Computed values

methylated amorphous SiO2 (a model of SiOCH), with 2.8 Si-CH3 and 1.4 OH per nm², reaction O-H* + Ru(C6H6)(chd) → O-Ru(C6H6)(chd·H)* (Ru(C6H6)(chd) = (benzene)(1,3-cyclohexadiene)ruthenium), 1.45 nm² cell, gas at 10 Pa
functional: transition-state theory on ωB97M-V//r2SCAN+rVV10
remark: r2SCAN+rVV10 missed its lab check on sticking probabilities; a lower path may exist; one patch of a glass that a learned potential made; the product can fall back, so it assumes a further step that takes 1 s; the slab may have a lower form
log10 of the net rate per site in s⁻¹ at 150 °C, ignoring competing reactions: -7.6
log10 of the net rate per site in s⁻¹ at 250 °C, ignoring competing reactions: -9.1
log10 of the net rate per site in s⁻¹ at 350 °C, ignoring competing reactions: -10.2
log10 of the net rate per site in s⁻¹ at 450 °C, ignoring competing reactions: -10.9